monoclinic arsenic telluride, Fe substituting for As (Fe_As), on the 4i site with 6 Te neighbours at a mean 2.88 Å by r2SCAN+rVV10 (remark: this charge state isn't settled) -> distance from the Fe atom to its nearest neighbour, Te (charge -1) 2.74 Å, displacement of the Fe atom from the lattice site (charge -1) 0.12 Å